Computed values

We ran GGA-PBEsol on IrSb (space group Fm-3m) and found that its ΔHf is 0.21 eV per atom.